Simulation summary

| Crystal | Case | Method | Remark | Result |
|---|---|---|---|---|
| P42/nmc tetragonal HfO2, Co on 9.38% of cation sites, compensating O vacancies on 4.69% of O sites | cell and ions relaxed to zero stress, single Hf29Co3O61 SQS cell | r2SCAN+rVV10 | not checked against measurements; the tetragonal cell is distorted, and is tetragonal only on average | smallest pseudocubic lattice constant 5.061 angstrom; intermediate-length cell edge in the pseudocubic setting 5.073 angstrom; max(apc, bpc, cpc) 5.091 angstrom |
| gas-phase addition MoO2(acac)2 + HCl → MoO(acac)2(OH)Cl | acac: acetylacetonate | transition-state theory with Eckart tunneling on ωB97M-V//ωB97X-D3(BJ) | not checked against measurements; part of the path wasn't followed, so the barrier may be higher; may be far slower at low pressure | log10 of the high-pressure-limit rate constant (cm³ molecule⁻¹ s⁻¹) at 100 °C -24.9; log10 of the high-pressure-limit rate constant (cm³ molecule⁻¹ s⁻¹) at 200 °C -22.6; log10 of the high-pressure-limit rate constant (cm³ molecule⁻¹ s⁻¹) at 300 °C -21.1; log10 of the high-pressure-limit rate constant (cm³ molecule⁻¹ s⁻¹) at 400 °C -20.1 |
| InGaZnO4 in the amorphous phase | O atom (bonded to 1 In, 1 Ga and 2 Zn; 3.12 Å from the defect) at interstitial H (charge -1; as a hydroxyl; nearest metals Zn at 2.4 Å, Zn at 2.4 Å, Zn at 2.4 Å, Zn at 2.9 Å and Zn at 3.0 Å) | r2SCAN meta-GGA | not checked against measurements; a learned potential made the glass; metals trap two of the electrons, and in HSE06 such forms are almost never as stable as charge +1; includes a lasting rearrangement of the glass; without the cell's charged background, about 0.2 eV higher per unit of positive charge; with the core hole its sign may differ | initial-state contribution to the O 1s binding energy shift from the average over O atoms in the defect-free film -0.08 eV; initial-state O 1s core-level binding energy shift relative to the same atom in the defect-free structure -0.54 eV |
| gas-phase ion-pair formation e⁻ + MoOCl(NMe2) → MoOCl⁻ + NMe2⁺ + e⁻ | - | B2GP-PLYP-D3(BJ)//ωB97X-D3(BJ) | not checked against measurements; a ground state's spin is unsure; the ion is taken intact, though it has a lower isomer | thermodynamic threshold energy at 0 K 10.84 eV |
| gas-phase reaction RhCp(C2H4)2 → Rh(C2H4)2 + Cp | - | ωB97M(2)//PBE0-D3(BJ) | not checked against measurements; far from the other functionals | bond dissociation enthalpy (BDE) at 298 K 386.3 kJ mol⁻¹ |
| reaction MoOCl4* + SiH3* → MoOCl3* + SiH3Cl* on Si-terminated hexagonal MoSi2(10-11) | - | optB88-vdW//rev-vdW-DF2 | this method puts whole depositions too far uphill | energy of reaction with all species adsorbed separately 0.01 eV |
| single gas-phase pair of neutral Ni and Tc atoms | b = 0 trajectory on the lowest electronic state found, as a function of relative translational energy | scalar-relativistic MP2 | not checked against measurements | classical turning point at 1000 eV 0.603 angstrom; classical turning point at 3000 eV 0.4268 angstrom |
| β-Si3N4 | Ti at an interstitial site (Ti_i), total magnetization (μB): 2 for q = 0, 1 for q = -1, metastable minimum for q = -1 | r2SCAN meta-GGA | one charge is never the lowest (negative U); this method missed its lab check | (0/1−) CTL above the VBM 4.66 eV; (0/1−) CTL below the CBM 0.33 eV |